{"compound": "tetragonal Mo8C3P", "space_group": "P422, #89", "method": "PET-OMat-S (machine-learned potential)", "remark": "doubtful: the cell and its end members may not have kept one structure", "energy relative to the composition-weighted average of Mo2P and Mo2C in their I4/mcm forms [meV/atom]": 59.51}